Simulation summary

Within DFT-PBEsol, a (110) film of Pd8Te (about 12 Å thick, with Pt for the outermost Pd) is found to have a density of states within about 0.2 eV of the Fermi energy of 1.140 states/eV per atom.